First-principles data

Calculations on the Co-doped Σ3 (111)[1-10] coherent twin grain boundary of fcc Cu (dopant on Cu site, 6.02 dopant atoms/nm²) with r2SCAN + Landauer transport (remark: this method missed its lab check on pure metals' clean boundaries; the solute hardly binds there; the solute's site lies off the boundary plane; the functionals differ widely on the added resistance; what a magnetic solute adds depends strongly on the functional; may not be converged) yield a specific resistance of one spin channel alone (spin up) of 0.0717 fΩ m² and a specific resistance of one spin channel alone (spin down) of 0.322 fΩ m².
With PBEsol + Landauer transport, we obtain for the Σ13 (510)[001] symmetric tilt grain boundary in CsCl-type RuAl (remark: the same calculation in r2SCAN missed its lab check on pure metals' clean boundaries; its magnetic state is unsure) a specific resistance of one spin channel alone (spin up) of 1.23 fΩ m² and a specific resistance of one spin channel alone (spin down) of 1.20 fΩ m².